First-principles data

SCAN predicts that CaMgInZn4 in I-4m2 has a density of electronic states g(E) within roughly 0.4 eV on either side of the Fermi level of 0.334 states/eV per atom.
r2SCAN+rVV10 gives Pd substituting for Ni in ScRhNiZn in F-43m (1 in 8) a density of electronic states g(E) within roughly 0.4 eV on either side of the Fermi level of 0.439 states/eV per atom.
r2SCAN predicts that a neutral Mg vacancy in Mg2Sc3Hf in P4/mmm (24-atom cell) has a density of electronic states g(E) within roughly 0.4 eV on either side of the Fermi level of 1.111 states/eV per atom.
r2SCAN+rVV10 predicts that a neutral Zr-on-Ni antisite (site 2 of 4) in ZrNi8Zn3 in P3m1 (36-atom cell) has a density of electronic states g(E) within roughly 0.4 eV on either side of the Fermi level of 0.822 states/eV per atom.